RPBE//r²SCAN+rVV10 predicts that the reaction Ga* + F* + SiI4(g) → GaI* + SiFI3(g) at a top Ga atom (originally bonded to 3 N and 3 F) on GaN(0001) with three F for every four top Ga atoms (surface unit cell of 1.40 nm²) (remark: not checked against measurements; the polar slab has an unscreened field) has a reaction energy of the ligand's uptake of -1.11 eV.
ωB97X-D3(BJ) predicts that the metathesis reaction PtF₆ + SiH(CH₃)₃ → PtHF₅ + SiF(CH₃)₃ in the gas phase has a Pt-F distance (reacting bond in the first reactant) of 1.82 Å, a Pt-F Mayer bond order (reacting bond in the first reactant) of 0.93, a Hirshfeld charge on the Pt in the first reactant of 1.05 e, a Si-H distance (reacting bond in the second reactant) of 1.49 Å, a Si-H Mayer bond order (reacting bond in the second reactant) of 0.94 and a Hirshfeld charge on the Si in the second reactant of 0.36 e.
PBEsol ΔSCF on r²SCAN+rVV10 geometries gives a surface O atom (bonded to H and Al, and to W of the adsorbate; donating 2 H bonds to O; 0.7 Å above the adsorbate-free surface's top heavy atom) beside intact adsorbed WOCl4 on hydroxylated alpha-phase Al₂O₃ (0001) with 15.3 × 10¹⁴ bridging OH groups per cm² (surface coverage 0.73 nm⁻²) (remark: its lab check passed, but had no case like this; a bond of the surface opens) a core-level O 1s binding energy (from the vacuum level of the adsorbate-free surface, calibrated to one measured line) of 536.20 eV and a core-level O 1s binding-energy shift (relative to the substrate's own line) of 1.86 eV.
GGA-PBEsol predicts that perovskite BaZrO3 with 1 Zr for Ba and 1 Ba vacancy in 8 formula units (lowest arrangement found, stress-free, space group Pmm2, pseudocubic axes a ≤ b ≤ c, single domain at 0 K and fixed strain) (remark: not checked against measurements; the cell is polar, so this may be a frozen ferroelectric's response) has a permittivity between fields of ±1 MV/cm (along b) of 37.9, a polarization induced by 1 MV/cm (along b) of 3.27 μC/cm² and an energy density stored at 1 MV/cm (along b) of 1.64 J/cm³.